Calculated properties

| crystal | space group | system | theory | result |
|---|---|---|---|---|
| gamma-indium monoselenide | - | C interstitial defect | r²SCAN+rVV10 | nearest-neighbor C-Se distance (charge state +1) 1.75 Å; nearest-neighbor C-Se distance (charge state 0) 1.98 Å |
| 2H-MoSe2 | P63/mmc | C on Mo's site | DD-RSH-CAM | nearest-neighbor C-Se distance (charge state +1) 1.97 Å; carbon displacement from the lattice site in the +1 charge state 0.90 Å; nearest-neighbor C-Se distance (charge state 0) 1.92 Å; carbon displacement from the lattice site in the 0 charge state 1.27 Å; nearest-neighbor C-Se distance (charge state -1) 1.97 Å; carbon displacement from the lattice site in the -1 charge state 0.85 Å |
| As2Se3 | C2/m | interstitial C | r²SCAN+rVV10 | nearest-neighbor C-Se distance (charge state +2) 1.96 Å; nearest-neighbor C-Se distance (charge state -2) 1.90 Å |